At the r²SCAN+D3(BJ) level, ZnGa2S4 (R-3m) shows a relative energy vs. the I-4 polymorph of 84.88 meV per atom.